According to r2SCAN, a Ga atom (bonded to 4 O; to 5 O without the defect; 2.31 Å from the defect) at interstitial H (charge -1; as a hydroxyl; nearest metals Ga at 2.3 Å, Zn at 2.5 Å, Zn at 2.6 Å, In at 3.0 Å and Zn at 3.1 Å) in amorphous InGaZnO4 quenched at 3 K/ps (remark: not checked against measurements; a learned potential made the glass; it may ionize in a larger cell; metals trap two of the electrons, and in HSE06 such forms are almost never as stable as charge +1; without the cell's charged background, about 0.2 eV higher per unit of positive charge; with the core hole its sign may differ) has an initial-state Ga 1s binding-energy shift (relative to its element's mean in the defect-free film) of -0.07 eV and an initial-state Ga 1s binding-energy shift (relative to the same atom without the defect) of 0.53 eV.